Calculated properties

barium scandium palladium phosphide (Ba2ScPd7P3) [I-4m2, no. 119] | r²SCAN | bare Drude plasma energy 3.29 eV | lowest principal unscreened plasma frequency 1.50 eV | lowest-energy plasmon 12.14 eV | solar absorptivity of the opaque material 48 % | T_vis of a 10 nm film 34 % | spectral width of the hyperbolic regime 0.00 eV
CaLaAg2 [Fm-3m] | r²SCAN | bare Drude plasma energy 4.37 eV | lowest-energy plasmon 10.40 eV | negative of the ratio of the real to the imaginary part of the permittivity at 633 nm 0.02 | solar absorptivity of the opaque material 42 % | T_vis of a 10 nm film 43 % | mean imaginary part of the interband dielectric function from 800 to 2500 nm 27